compound; space group; case; theory; electron affinity χ [eV]
LiAlO2; P41212; (001) surface, 6.3 Å film; PW91; 2.5